r²SCAN+rVV10 predicts that a slab model of the antipolar orthorhombic Pbca HfO2 (100) surface (free-standing, 6 cation layers) (10.0 × 5.2 × 5.0 Å cell setting, each surface with 1 × (2 N in place of 3 O) per 26 Å² cell) (remark: not checked against measurements) has a mean bond length in cation layer 1 (counted from the surface, mean of both faces) of 2.069 Å, a mean bond length in cation layer 2 (counted from the surface, mean of both faces) of 2.115 Å and a mean bond length in cation layer 3 (counted from the surface, mean of both faces) of 2.133 Å.